Computed values

[r2SCAN] triclinic ZnCdMnNbO6 [No. 1] (remark: doubtful): electron effective mass = 1.05 electron masses
[r2SCAN] CsIBrF [I4/mmm]: electron effective mass = 0.40 electron masses